First-principles data

| Compound | System | Theory | Remark | Indium-115 quadrupolar coupling C_Q [MHz] |
|---|---|---|---|---|
| amorphous InGaZnO4 of low density (5.53 g/cm³) | In atom (bonded to 6 O at 2.08 to 2.35 Å), defect-free, quenched sample 3 | r²SCAN with semicore states | such values missed their lab check, which had only other elements; a learned potential made the glass; the sign means little, as η is near 1 | -153 |